DFT results

r2SCAN+rVV10 predicts that C4H10N4O2 (space group P-1) has a hole mass (at 6° from the normal to the ac plane) of 2.8 m_e and a hole mass (at 4° from a) of 15 m_e.